Simulation summary

r²SCAN run on TaPd3 [Pm-3m, cubic] finished: root mean square Fermi velocity = 2.74 10⁵ m/s, a-axis plasma frequency = 4.14 eV, unscreened plasma frequency along b = 4.14 eV, ωp (E ∥ c) = 4.14 eV
r²SCAN run on L10 PdZn [P4/mmm, tetragonal] finished: root mean square Fermi velocity = 12.05 10⁵ m/s, a-axis plasma frequency = 6.36 eV, unscreened plasma frequency along b = 6.36 eV, ωp (E ∥ c) = 9.26 eV
r²SCAN run on 1T-palladium ditelluride finished: root mean square Fermi velocity = 7.82 10⁵ m/s, a-axis plasma frequency = 5.76 eV, unscreened plasma frequency along b = 5.76 eV, ωp (E ∥ c) = 5.26 eV, in-plane ⟨ωp⟩ (r2SCAN) = 5.76 eV
r²SCAN run on Ni2Zn3Ge [Fd-3m, cubic] finished: root mean square Fermi velocity = 6.08 10⁵ m/s, a-axis plasma frequency = 4.77 eV, unscreened plasma frequency along b = 4.77 eV, ωp (E ∥ c) = 4.77 eV
r²SCAN run on Ti3C2N [Immm, orthorhombic] finished: root mean square Fermi velocity = 6.42 10⁵ m/s, a-axis plasma frequency = 4.96 eV, unscreened plasma frequency along b = 5.66 eV, ωp (E ∥ c) = 5.01 eV
r²SCAN run on Ti2SiC [P63/mmc] finished: root mean square Fermi velocity = 5.36 10⁵ m/s, a-axis plasma frequency = 4.90 eV, unscreened plasma frequency along b = 4.90 eV, ωp (E ∥ c) = 4.52 eV
r²SCAN run on CaPd2Si [Pnma, orthorhombic] finished: root mean square Fermi velocity = 5.01 10⁵ m/s, a-axis plasma frequency = 3.34 eV, unscreened plasma frequency along b = 4.28 eV, ωp (E ∥ c) = 3.37 eV
r²SCAN run on TcIr3 [P6_3/mmc, hexagonal] finished: root mean square Fermi velocity = 5.37 10⁵ m/s, a-axis plasma frequency = 6.57 eV, unscreened plasma frequency along b = 6.57 eV, ωp (E ∥ c) = 7.09 eV
r²SCAN run on YHfN2 [R-3m, rhombohedral] finished: root mean square Fermi velocity = 9.71 10⁵ m/s, a-axis plasma frequency = 6.13 eV, unscreened plasma frequency along b = 6.13 eV, ωp (E ∥ c) = 6.83 eV
r²SCAN run on TcRu2 [Cmcm, orthorhombic] finished: root mean square Fermi velocity = 5.85 10⁵ m/s, a-axis plasma frequency = 6.73 eV, unscreened plasma frequency along b = 6.96 eV, ωp (E ∥ c) = 7.79 eV
r²SCAN run on Sc3TlB [Pm-3m] finished: root mean square Fermi velocity = 2.89 10⁵ m/s
r²SCAN run on Mo2CoB2 [Immm] finished: root mean square Fermi velocity = 3.55 10⁵ m/s, a-axis plasma frequency = 4.06 eV, unscreened plasma frequency along b = 4.69 eV, ωp (E ∥ c) = 3.67 eV
r²SCAN run on Sc2Pt [Pnma, orthorhombic] finished: root mean square Fermi velocity = 1.91 10⁵ m/s, a-axis plasma frequency = 1.62 eV, unscreened plasma frequency along b = 2.50 eV, ωp (E ∥ c) = 2.22 eV
r²SCAN run on hexagonal tungsten carbide finished: root mean square Fermi velocity = 5.42 10⁵ m/s, a-axis plasma frequency = 3.16 eV, unscreened plasma frequency along b = 3.16 eV, ωp (E ∥ c) = 3.15 eV
r²SCAN run on Cu5GeP [P4/mmm, tetragonal] finished: root mean square Fermi velocity = 8.37 10⁵ m/s, a-axis plasma frequency = 6.26 eV, unscreened plasma frequency along b = 6.26 eV, ωp (E ∥ c) = 5.56 eV
r²SCAN run on Zr4RuPd [P4/mmm, tetragonal] finished: root mean square Fermi velocity = 3.76 10⁵ m/s, a-axis plasma frequency = 4.45 eV, unscreened plasma frequency along b = 4.45 eV, ωp (E ∥ c) = 3.08 eV
r²SCAN run on Cu2Ga3 [P-3m1, trigonal] finished: root mean square Fermi velocity = 10.21 10⁵ m/s, a-axis plasma frequency = 8.00 eV, unscreened plasma frequency along b = 8.00 eV, ωp (E ∥ c) = 7.44 eV
r²SCAN run on Nb2AuAl3 [P4/mmm, tetragonal] finished: root mean square Fermi velocity = 5.72 10⁵ m/s, a-axis plasma frequency = 4.09 eV, unscreened plasma frequency along b = 4.09 eV, ωp (E ∥ c) = 4.90 eV
r²SCAN run on CaHf3N4 [R-3m, rhombohedral] finished: root mean square Fermi velocity = 7.42 10⁵ m/s, a-axis plasma frequency = 5.36 eV, unscreened plasma frequency along b = 5.36 eV, ωp (E ∥ c) = 3.95 eV
r²SCAN run on Sc3ZrN4 [Cmmm, orthorhombic] finished: root mean square Fermi velocity = 8.63 10⁵ m/s, a-axis plasma frequency = 5.13 eV, unscreened plasma frequency along b = 4.92 eV, ωp (E ∥ c) = 5.15 eV
r²SCAN run on Sc2PdGe [Fm-3m, cubic] finished: root mean square Fermi velocity = 4.98 10⁵ m/s, a-axis plasma frequency = 4.19 eV, unscreened plasma frequency along b = 4.19 eV, ωp (E ∥ c) = 4.19 eV
r²SCAN run on Ti4CN [P21/c] finished: root mean square Fermi velocity = 3.27 10⁵ m/s, a-axis plasma frequency = 3.35 eV, unscreened plasma frequency along b = 3.49 eV, ωp (E ∥ c) = 3.31 eV
r²SCAN run on Sc2Co [I4/mcm, tetragonal] finished: root mean square Fermi velocity = 1.93 10⁵ m/s, a-axis plasma frequency = 2.65 eV, unscreened plasma frequency along b = 2.65 eV, ωp (E ∥ c) = 1.55 eV
r²SCAN run on Rh2TiGe [I4/mmm, tetragonal] finished: root mean square Fermi velocity = 3.99 10⁵ m/s, a-axis plasma frequency = 1.93 eV, unscreened plasma frequency along b = 1.93 eV, ωp (E ∥ c) = 4.28 eV
r²SCAN run on α-zirconium monosilicide finished: root mean square Fermi velocity = 5.01 10⁵ m/s, a-axis plasma frequency = 2.85 eV, unscreened plasma frequency along b = 2.82 eV, ωp (E ∥ c) = 2.88 eV
r²SCAN run on Mg3Zr3N [Fd-3m] finished: root mean square Fermi velocity = 1.75 10⁵ m/s, a-axis plasma frequency = 1.62 eV, unscreened plasma frequency along b = 1.62 eV, ωp (E ∥ c) = 1.62 eV
r²SCAN run on Hf3Sn [I4/mmm] finished: root mean square Fermi velocity = 4.93 10⁵ m/s, a-axis plasma frequency = 4.14 eV, unscreened plasma frequency along b = 4.14 eV, ωp (E ∥ c) = 3.48 eV
r²SCAN run on Ti4Cd3 [I4/mmm, tetragonal] finished: root mean square Fermi velocity = 4.10 10⁵ m/s, a-axis plasma frequency = 4.35 eV, unscreened plasma frequency along b = 4.35 eV, ωp (E ∥ c) = 2.30 eV
r²SCAN run on Pd3Se4 [C2/m] finished: root mean square Fermi velocity = 3.96 10⁵ m/s, a-axis plasma frequency = 2.68 eV, unscreened plasma frequency along b = 2.48 eV, ωp (E ∥ c) = 2.68 eV
r²SCAN run on Cu3Au-type TiIr3 finished: root mean square Fermi velocity = 5.28 10⁵ m/s, a-axis plasma frequency = 5.88 eV, unscreened plasma frequency along b = 5.88 eV, ωp (E ∥ c) = 5.88 eV
r²SCAN run on TaMoN [P4/nmm, tetragonal] finished: root mean square Fermi velocity = 7.88 10⁵ m/s, a-axis plasma frequency = 6.62 eV, unscreened plasma frequency along b = 6.62 eV, ωp (E ∥ c) = 2.05 eV
r²SCAN run on B19 MoRh finished: root mean square Fermi velocity = 6.06 10⁵ m/s, a-axis plasma frequency = 6.60 eV, unscreened plasma frequency along b = 7.68 eV, ωp (E ∥ c) = 6.55 eV